Calculated properties

crystal; case; functional; remark; area share of the (211) faces [%]; area share of the (100) faces [%]; area share of the (001) faces [%]; area share of the (010) faces [%]; area share of the (011) faces [%]; area share of the (201) faces [%]
Wulff shape of antipolar orthorhombic (Pbca) ZrO2; long axis a, bare, built from the faces (001), (010), (011), (100), (201), (210), (211); r²SCAN+rVV10; not checked against measurements; 89; 3; 3; 4; 0.0; 2